Computed values

- tetragonal barium platinum silicide (BaPt3Si) (P4/nmm, #129): DFT (r2SCAN) B0 126 GPa